the (100) InLaOSe$_2$ surface (space group P4/nmm) (6.1 Å thin film) was studied in PBEsol+D3(BJ), where its surface energy equals 1.08 J/m².

the (100) Cr$_2$MnO$_8$Ta surface (space group Cmmm) (9.5 Å thin film) was studied in r2SCAN (remark: not the ground state), where its net moment equals 0.67 μB per atom.

A neutral missing sulfur atom (V$_{S}$) (site 1 of 5) in Hf$_3$S$_5$Te$_3$Zr (space group Pm) (calculated in a cell of 24 atoms) was studied in r2SCAN+D3(BJ), where its mean outward shift of the defect site's first shell of neighbours equals -0.002 Å and its largest shift of a host atom equals 0.046 Å.

Within BEEF-vdW, Br substituting for P in zinc-blende AlP (space group F-43m) (3.7% Br) is found to have a computed widest gap near the Fermi level of 1.830 eV and a computed gap between filled and empty levels of 0.183 eV. When undoped AlP (zincblende, F-43m) is measured, the band gap is 2.45 eV (298 K, indirect).